Calculated properties

potassium copper sulfide (K3Cu4S4) (C2/m, monoclinic) was studied in r2SCAN+rVV10, where its density equals 3.66 g/cm^3, its E_compound − E_competing phases equals -30 meV per atom, its E_coh per atom equals 3.68 eV/atom and its total DOS at the Fermi energy equals 0.35 per eV per atom.
the Hf-Ta-Pd compound Hf2Ta4Pd (I4/mmm, tetragonal) was studied in DFT-r2SCAN, where its density equals 15.22 g/cm^3, its E_compound − E_competing phases equals 33 meV per atom, its E_coh per atom equals 7.14 eV/atom and its total DOS at the Fermi energy equals 1.05 per eV per atom.
K2AgBi (Cmcm) was studied in r2SCAN+rVV10, where its density equals 4.72 g/cm^3, its E_compound − E_competing phases equals -17 meV per atom and its E_coh per atom equals 2.29 eV/atom.
Within DFT-r2SCAN, tantalum tungsten selenide (TaWSe) (P4/nmm, tetragonal) is found to have a density of 12.98 g/cm^3, an E_compound − E_competing phases of 200 meV per atom, an E_coh per atom of 6.48 eV/atom and a total DOS at the Fermi energy of 0.52 per eV per atom.
In the lab, Ca3N2 (hexagonal) shows a density of 2.63 g/cm³ (290 K). Within DFT-r2SCAN, Ca3N2 (C2/m) is found to have a density of 2.88 g/cm^3, an E_compound − E_competing phases of 39 meV per atom and an E_coh per atom of 4.08 eV/atom.
lithium magnesium gallium phosphide (LiMg4GaP4) (C2/m, monoclinic) was studied in LAK, where its density equals 2.56 g/cm^3.
LiH3F4 (R3, rhombohedral) was studied in DFT-r2SCAN, where its density equals 1.25 g/cm^3.
calcium bismuth hydride (CaBiH) (P4/nmm, tetragonal) was studied in DFT-r2SCAN, where its density equals 6.17 g/cm^3, its E_coh per atom equals 2.82 eV/atom and its total DOS at the Fermi energy equals 0.17 per eV per atom.